Crystal  Functional  Shortest C–Pt bond length between adsorbate and surface [Å]  Shortest O–Pt bond length between adsorbate and surface [Å]  max. O-C bond length (adsorbate) [Å]  Maximum C–C bond distance in the adsorbate [Å]  C-H bond length of the adsorbed species [Å]
OC(O)CHCO on Pt(111)  rev-vdW-DF2  2.02  2.04  1.32  1.53  1.10